First-principles data

crystal  system  theory  remark  ideal coercive field from the steepest point of the switching energy profile, forward [MV/cm]  homogeneous-switching coercive field from the path's steepest slope, backward [MV/cm]
Gd-doped wurtzite Ga<sub>0.75</sub>Sc<sub>0.25</sub>N with Gd on 16.7% of cation sites  stress-free, one Ga<sub>28</sub>Sc<sub>12</sub>Gd<sub>8</sub>N<sub>48</sub> SQS, homogeneous ferroelectric reversal along the path through the layered-hexagonal nonpolar reference  LDA  the same calculation in r2SCAN+rVV10 missed its lab check; real films switch at far lower fields  15.7  17.1
polar orthorhombic (Pca21) ZrO2 with Ta on 12.5% of the cation sites and compensating vacancies on 3.12% of the cation sites  stress-free, one quasi-random Zr27Ta4O64 cell, uniform polarization reversal with the polar and spacer layers swapping roles  r2SCAN  the same calculation in r2SCAN+rVV10 missed its lab check; real films switch at far lower fields  6.8  5.6
La-doped wurtzite Al<sub>0.67</sub>Sc<sub>0.33</sub>N with La on 2.08% of cation sites  stress-free, one Al<sub>31</sub>Sc<sub>16</sub>LaN<sub>48</sub> SQS, homogeneous ferroelectric reversal along the path through the layered-hexagonal nonpolar reference  r2SCAN+rVV10  this method missed its lab check; real films switch at far lower fields  14.5  14.5
wurtzite GaN with B on 4.17% of the cation sites  (0001) film at +2% biaxial strain, one quasi-random Ga46B2N48 cell, uniform polarization reversal through the layered hexagonal structure  r2SCAN+rVV10  this method missed its lab check; real films switch at far lower fields  38.1  38.1
Pca2₁ Hf<sub>0.5</sub>Zr<sub>0.5</sub>O<sub>2</sub> with 6.25% Gd on cation sites, compensated by vacancies on 1.56% of O sites  uniform switching through the tetragonal structure, (001) film, ε<sub>biax</sub> = -1%, one quasirandom Hf<sub>15</sub>Zr<sub>15</sub>Gd<sub>2</sub>O<sub>63</sub> cell  LDA  the same calculation in r2SCAN+rVV10 missed its lab check; real films switch at far lower fields  9.4  5.8
Pca2₁ ZrO<sub>2</sub> with 3.12% Mg on cation sites, compensated by vacancies on 1.56% of O sites  uniform switching through the tetragonal structure, (001) film, ε<sub>biax</sub> = -2%, one quasirandom Zr<sub>31</sub>MgO<sub>63</sub> cell  LDA  the same calculation in r2SCAN+rVV10 missed its lab check; real films switch at far lower fields  8.8  9.2
polar orthorhombic (Pca21) HfO<sub>2</sub> with Zr on 25% of the cation sites  zero stress, single Hf<sub>24</sub>Zr<sub>8</sub>O<sub>64</sub> SQS, homogeneous polarization switching via the tetragonal phase  r2SCAN+rVV10  this method missed its lab check; real films switch at far lower fields  17.3  17.2
Pca2₁ ZrO<sub>2</sub> with 3.12% Sr on cation sites, compensated by vacancies on 1.56% of O sites  uniform switching with polar-spacer interchange, (111) film, ε<sub>biax</sub> = 0%, one quasirandom Zr<sub>31</sub>SrO<sub>63</sub> cell  r2SCAN  the same calculation in r2SCAN+rVV10 missed its lab check; real films switch at far lower fields  8.7  7.2
Pca2₁ ZrO<sub>2</sub> with 6.25% Nd on cation sites, compensated by vacancies on 1.56% of O sites  stress-free cell, one SQS of composition Zr<sub>30</sub>Nd<sub>2</sub>O<sub>63</sub>, uniform +P to -P reversal, polar ↔ spacer layers  r2SCAN  the same calculation in r2SCAN+rVV10 missed its lab check; real films switch at far lower fields  7.6  3.7
polar Pca2₁ HfO<sub>2</sub> with cation-site fractions of 3.12% La and 3.12% Ta  stress-free cell, one SQS of composition Hf<sub>30</sub>LaTaO<sub>64</sub>, uniform +P to -P reversal, polar ↔ spacer layers  r2SCAN  the same calculation in r2SCAN+rVV10 missed its lab check; another path to the same state is lower; real films switch at far lower fields  16.4  13.9
Pca2₁ HfO<sub>2</sub> with 3.12% Ca on cation sites, compensated by vacancies on 1.56% of O sites  uniform switching through the tetragonal structure, (111) film, ε<sub>biax</sub> = 0%, one quasirandom Hf<sub>31</sub>CaO<sub>63</sub> cell  r2SCAN+rVV10  this method missed its lab check; real films switch at far lower fields  15.6  13.1
polar orthorhombic (Pca21) ZrO2  (111) film at -3% biaxial strain, uniform polarization reversal with the polar and spacer layers swapping roles  r2SCAN+rVV10  this method missed its lab check; the path passes a structure below both polar states; real films switch at far lower fields  9.6  9.6
Nb-substituted orthorhombic Pca2_1 ZrO<sub>2</sub> (Nb on 12.5% of cation sites) compensated by vacancies on 3.12% of cation sites  fully relaxed, one Zr<sub>27</sub>Nb<sub>4</sub>O<sub>64</sub> SQS, uniform shift-across (SA) switching path through Pbcm, O passing through the cation planes  r2SCAN  the same calculation in r2SCAN+rVV10 missed its lab check; real films switch at far lower fields  15.0  18.5
Pca2₁ HfO<sub>2</sub> with 3.12% Mg on cation sites, compensated by vacancies on 1.56% of O sites  uniform switching through the tetragonal structure, (001) film, ε<sub>biax</sub> = -3%, one quasirandom Hf<sub>31</sub>MgO<sub>63</sub> cell  r2SCAN+rVV10  this method missed its lab check; real films switch at far lower fields  17.6  15.7
Pca2₁ ZrO<sub>2</sub> with 6.25% Mg on cation sites, compensated by vacancies on 3.12% of O sites  stress-free cell, one SQS of composition Zr<sub>30</sub>Mg<sub>2</sub>O<sub>62</sub>, uniform +P to -P reversal, polar ↔ spacer layers  r2SCAN+rVV10  this method missed its lab check; real films switch at far lower fields  7.6  3.6
polar orthorhombic (Pca21) Hf0.5Zr0.5O2 with Sc on 12.5% of the cation sites and Nb on 12.5% of the cation sites  stress-free, one quasi-random Hf12Zr12Sc4Nb4O64 cell, uniform polarization reversal with the polar and spacer layers swapping roles  PBEsol  the same calculation in r2SCAN+rVV10 missed its lab check; another path to the same state is lower; real films switch at far lower fields  13.1  13.5